DFT results

HSE06+BSE run on BaCa2ZnSnSiO8 (P3) finished: refractive index n at 589 nm with electron-hole interaction = 2.006
vdW-DF-cx run on MgCd3Ga5 (Fmm2) finished: D(E) averaged from about 0.2 eV below to about 0.2 eV above EF = 0.363 states/eV per atom